DFT results

DFT-r2SCAN predicts that RhIr2B3 in P6_3/mmc has a density ρ of 13.92 g/cm^3, a decomposition energy (negative if stable) of 19 meV per atom, a cohesive energy of 6.68 eV per atom and a Fermi-level density of states of 0.13 per eV per atom.
DFT-r2SCAN predicts that YTl in Cmcm has a density ρ of 8.57 g/cm^3, a decomposition energy (negative if stable) of -23 meV per atom, a cohesive energy of 3.59 eV per atom and a Fermi-level density of states of 0.75 per eV per atom.
DFT-r2SCAN predicts that Sr2AsI in R-3m has a density ρ of 4.33 g/cm^3 and a cohesive energy of 3.63 eV per atom.
DFT-PBE gives LaMgIr2Si in P4/nmm a density ρ of 9.73 g/cm^3, a cohesive energy of 5.66 eV per atom and a Fermi-level density of states of 0.64 per eV per atom.
DFT-PBE gives Ag2Te (silver telluride) in P2_12_12_1 a density ρ of 7.24 g/cm^3, a decomposition energy (negative if stable) of -27 meV per atom and a cohesive energy of 2.55 eV per atom. Experiment gives Ag2Te (P21/c) a cohesive energy of 2.82 eV per atom (heats of formation). Experiment gives Ag2Te (hessite, monoclinic, P21/c) a density of 8.4 g/cm³ (specific gravity of mineral).
r²SCAN+rVV10 predicts that V4TeS8Br4 in Pmmn has a density ρ of 3.43 g/cm^3, a decomposition energy (negative if stable) of 66 meV per atom and a cohesive energy of 3.93 eV per atom.
r²SCAN+rVV10 gives Ba5CaIn2O2 in I4/mmm a density ρ of 5.28 g/cm^3, a decomposition energy (negative if stable) of 70 meV per atom, a cohesive energy of 3.87 eV per atom and a Fermi-level density of states of 0.80 per eV per atom.
r²SCAN+rVV10 gives CuCd2InSe4 in I-4 a density ρ of 5.69 g/cm^3, a decomposition energy (negative if stable) of 4 meV per atom and a cohesive energy of 3.16 eV per atom.
DFT-r2SCAN gives Ta2MoB2 in P4/mbm a density ρ of 13.14 g/cm^3, a decomposition energy (negative if stable) of -56 meV per atom, a cohesive energy of 7.55 eV per atom and a Fermi-level density of states of 0.21 per eV per atom.
DFT-r2SCAN predicts that Ag3Pd3O8 in R-3m has a density ρ of 7.41 g/cm^3, a decomposition energy (negative if stable) of 219 meV per atom, a cohesive energy of 3.29 eV per atom and a Fermi-level density of states of 0.40 per eV per atom.
r²SCAN+rVV10 gives Mg(OH)2 (magnesium hydroxide) in Cmc2_1 a density ρ of 2.53 g/cm^3, a decomposition energy (negative if stable) of 37 meV per atom and a cohesive energy of 4.31 eV per atom. In the lab, Mg(OH)2 (P-3m1) shows a cohesive energy of 4.1579 eV per atom (298.15 K, atomisation enthalpy at 298 K). In the lab, Mg(OH)2 (brucite, P-3m1) shows a density of 2.4 g/cm³.
r²SCAN+U gives Ba4Fe2O7 in C2/m a density ρ of 5.98 g/cm^3 and a decomposition energy (negative if stable) of 9 meV per atom.